Simulation summary

We ran r2SCAN on a suspended (110)-oriented film, 3.03 nm in thickness, of Cu (copper) [Fm-3m] (24 atomic layers) (remark: this method missed its lab check on elements' work functions) and found that its work function is 4.37 eV.
We ran RPBE on rescaled r2SCAN geometries on a suspended (001)-oriented film, 1.17 nm in thickness, of MoSi2 (molybdenum disilicide) [I4/mmm] (9 atomic layers, both faces Si-terminated and cut 1.29 Å above the next Mo layer, with 9.7 O atoms/nm² adsorbed in an ordered layer on the top face) (remark: this method missed its lab check on elements' work functions; partly reconstructed from the ideal cut) and found that its work function (mean of the top and bottom faces) is 4.66 eV.
When an adlayer of WCp on W(110) (1.78 nm² cell) is calculated with rev-vdW-DF2 (remark: lies above a mixture of thinner and denser layers in rev-vdW-DF2), the work function (1.1 per nm²) is 4.12 eV and the mean Bader charge per adsorbate (1.1 per nm²) is -0.38 e.
We ran rev-vdW-DF2 on SiCl overlayer on Ru(0001) (1.02 nm² cell) (remark: at best metastable in rev-vdW-DF2) and found that its work function (12.8 per nm²) is 5.15 eV and its mean Bader charge per adsorbate (12.8 per nm²) is 0.39 e.
When NH adsorbed on Al/Rh-terminated RhAl(110) (1.01 nm² cell) is calculated with rev-vdW-DF2 (remark: the surface itself rearranges), the work function (12.9 per nm²) is 3.38 eV and the mean Bader charge per adsorbate (12.9 per nm²) is -1.20 e.
We ran rev-vdW-DF2//r2SCAN+rVV10 on initially bare TiN(100) with 2.8 N per nm² removed and 2 O put in place of each (0.71 nm² cell) (remark: a rebuilt layer, which a real surface needn't reach) and found that its work function is 5.32 eV and its change in work function from the unmodified surface is 2.13 eV.
We ran rev-vdW-DF2 on N/CoSi2(111) adlayer system with atomic N on the Si termination (1.12 nm² cell) (remark: the surface itself rearranges; lies above a mixture of thinner and denser layers in rev-vdW-DF2; may be far too high, as forms that rebuild the surface were set aside) and found that its work function (8.1 per nm²) is 4.91 eV, its mean Bader charge per adsorbate (8.1 per nm²) is -1.91 e, its work function (9.9 per nm²) is 5.03 eV and its mean Bader charge per adsorbate (9.9 per nm²) is -2.02 e.
We ran rev-vdW-DF2 on the CH* adlayer on ε-TaN(10-11) (N termination) (1.12 nm² cell) (remark: the surface itself rearranges) and found that its work function (11.6 per nm²) is 3.90 eV and its mean Bader charge per adsorbate (11.6 per nm²) is -0.35 e.